Calculated properties

## AlScYN3 in P2/m, monoclinic, 1/1 superlattice
DFT-PBEsol results
mean Sc–neighbor distance (6 nearest neighbors): 2.218 Å
mean Al–neighbor distance (6 nearest neighbors): 2.191 Å